First-principles data

Pca2_1 Hf0.5Zr0.5O2(111) ferroelectric capacitor with Ni(111) electrodes under short-circuit boundary conditions, 6 cation planes thick, ordered alloy, fcc Ni strained to fit the film, abrupt single-domain model, polarization counted from cubic fluorite, at the interface that the polarization points away from
functional: r2SCAN+rVV10
remark: not checked against measurements
areal number density of film Hf to electrode Ni contacts: 13.3 per nm²
shortest distance from a film hafnium atom to an electrode nickel atom: 2.86 Å
mean separation of film Hf and electrode Ni atoms in contact across the interface: 3.16 Å